DFT results

Calculations on tetragonal La<sub>2</sub>In<sub>8</sub>Ga (P4/mmm) with r2SCAN meta-GGA yield a reflectivity for light of wavelength 450 nm of 65 %, a reflectivity for light of wavelength 550 nm of 72 %, a reflectivity for light of wavelength 633 nm of 74 % and a reflectivity for light of wavelength 650 nm of 74 %.